First-principles data

Crystal, Symmetry, Case, Method, Nuclear quadrupole coupling constant (NQCC) of gallium-69 [MHz], Integrated spin magnetization in the atom's Voronoi volume [electrons]
wurtzite GaN, P63mc, "Tc on Ga's site, charge +1, spin 1/2, about Cs symmetry, nucleus: Ga with 4 N at 1.93 to 1.97 Å, 3.26 Å from the atom with the most spin, mean of 2 alike", DD-PBE0 on HSE06 geometries, 11.8, 0.002